Calculated properties

Within r2SCAN+rVV10, a free-standing (-111) slab of monoclinic (P21/c) Hf0.5Zr0.5O2 with 6 cation layers (Hf and Zr in alternate planes, bare, doped with 1 Ce for Hf per 44 Å² cell, dopants in the outermost cation layer) (remark: not checked against measurements; the k-mesh can miss a band edge) is found to have an ionization energy of the surface near the dopants of 6.39 eV, a far-side ionization potential (IP) of 6.84 eV, a dopant-side electron affinity of 4.21 eV, a χ (surface far from the dopants) of 4.65 eV and a theoretical band gap (counting any surface states) of 2.2 eV.